Calculated properties

Calculations on extra H atom at an interstitial site near the amorphous SiO$_2$/amorphous InGaZnO$_4$ interface (5.7 Å from interface 1 in a-SiO$_2$, bonded to 1 O for q = +1 and to 1 Si for q = -1) with TASK (remark: one site in one model; a metastable level in HSE06; includes a wider rearrangement of the stack; its depth differs with its charge; the same calculation in HSE06 missed its lab check) yield a trap energy E$_T$ − E$_V$ for the 0/-1 transition, with respect to the a-InGaZnO$_4$ valence band of 1.87 eV.